DFT results

- Nb3AsP2 (space group No. 187): hybrid DFT (HSE06) elastic constant C33 423.6 GPa, elastic constant C44 197.6 GPa, Poisson's ratio (Hill average) 0.239, longitudinal speed of sound in a polycrystal 7.143 km/s, transverse speed of sound in a polycrystal 4.185 km/s, elastic Debye temperature 546.0 K
- Hf2ZrSe4Te2 (space group No. 156): r2SCAN+rVV10 elastic constant C33 36.12 GPa, elastic constant C44 11.00 GPa, Poisson's ratio (Hill average) 0.217
- ordered Ba0.5Ca0.5CdAg (space group No. 164): DFT (PBEsol) elastic constant C33 42.72 GPa, elastic constant C44 12.37 GPa, Drude plasma energy (mean over directions) 4.317 eV, Drude plasma energy (in the basal plane) 4.847 eV, resistivity times mean free path, ρλ (mean over directions) 15.76 10⁻¹⁶ Ω m², resistivity times mean free path, ρλ (in the basal plane) 13.04 10⁻¹⁶ Ω m²
- TiCuAl (space group No. 194): DFT (PBEsol) elastic constant C33 173.0 GPa, elastic constant C44 72.84 GPa, Drude plasma energy (mean over directions) 4.085 eV, Drude plasma energy (in the basal plane) 2.614 eV, Drude plasma energy (along c) 6.033 eV, resistivity times mean free path, ρλ (mean over directions) 8.846 10⁻¹⁶ Ω m²
- Ni3B (space group No. 167): DFT (PBEsol) elastic constant C33 265.7 GPa, elastic constant C44 69.28 GPa, Poisson's ratio (Hill average) 0.379, longitudinal speed of sound in a polycrystal 6.068 km/s, transverse speed of sound in a polycrystal 2.682 km/s, elastic Debye temperature 422.2 K
- TiTa3Nb2C6 (space group No. 156): DFT (PBEsol) elastic constant C33 565.6 GPa, elastic constant C44 256.0 GPa, Poisson's ratio (Hill average) 0.219, longitudinal speed of sound in a polycrystal 7.540 km/s, transverse speed of sound in a polycrystal 4.522 km/s, elastic Debye temperature 673.7 K
- Y6Pd2LiZn3 (space group I4mm): DFT (PBEsol) elastic constant C33 98.61 GPa, elastic constant C44 37.90 GPa, Poisson's ratio (Hill average) 0.282, longitudinal speed of sound in a polycrystal 4.359 km/s, transverse speed of sound in a polycrystal 2.404 km/s, elastic Debye temperature 285.9 K
- VIrPd (space group No. 194): DFT (PBEsol) elastic constant C33 525.0 GPa, elastic constant C44 57.09 GPa, Poisson's ratio (Hill average) 0.356, longitudinal speed of sound in a polycrystal 5.265 km/s, transverse speed of sound in a polycrystal 2.492 km/s, elastic Debye temperature 347.8 K
- BaAlGa2Si (space group I4mm): hybrid DFT (HSE06) elastic constant C33 113.4 GPa, elastic constant C44 52.54 GPa, highest zone-centre vibration of the computed cell 359.9 cm⁻¹, energy of mixing from BaGa3Si and BaAl3Si in the I4mm structure 2.893 meV/atom, Poisson's ratio (Hill average) 0.256, longitudinal speed of sound in a polycrystal 4.559 km/s
- NiZnAl (space group P42/mmc): hybrid DFT (HSE06) elastic constant C33 260.0 GPa, elastic constant C44 59.12 GPa, Poisson's ratio (Hill average) 0.268, longitudinal speed of sound in a polycrystal 5.907 km/s, transverse speed of sound in a polycrystal 3.328 km/s, elastic Debye temperature 448.5 K
- BaLaCu2Sb2 (space group P-3m1): DFT (PBEsol) elastic constant C33 84.54 GPa, elastic constant C44 37.29 GPa, Drude plasma energy (mean over directions) 2.230 eV, Drude plasma energy (in the basal plane) 2.677 eV, resistivity times mean free path, ρλ (mean over directions) 30.23 10⁻¹⁶ Ω m², resistivity times mean free path, ρλ (in the basal plane) 21.07 10⁻¹⁶ Ω m²
- MgLaNi2Si2 (space group No. 164): DFT (PBEsol) elastic constant C33 177.1 GPa, elastic constant C44 60.09 GPa, Drude plasma energy (mean over directions) 4.327 eV, Drude plasma energy (in the basal plane) 4.689 eV, Drude plasma energy (along c) 3.490 eV, resistivity times mean free path, ρλ (mean over directions) 12.12 10⁻¹⁶ Ω m²